Simulation summary

r²SCAN+rVV10 run on copper (111) face carrying 25% of a monolayer of C (remark: the added element's arrangement is assumed) finished: Ed − EF (outermost-layer Cu atoms) = -3.10 eV